Mg2CoZn3 (R-3m), neutral Va_Mg, 24-site supercell / r2SCAN / mean radial displacement of the defect's first coordination shell (positive outward) -0.016 Å / maximum host-atom displacement 0.143 Å
YScN2 (110) surface (I41/amd), 16.6-Å-thick slab / HSE06 / mean NN distance 2.218 Å / film thickness measured between the outermost atomic centers 14.97 Å / shortest interatomic distance d_min 2.094 Å
In4GeS3 (Pmmn) / r2SCAN / cell parameter a 5.595 Å / lattice constant b 8.777 Å / c-axis length 8.534 Å
Sn4SbAs3S2Te8 (Cm) / rev-vdW-DF2 / E_form -0.2 eV/atom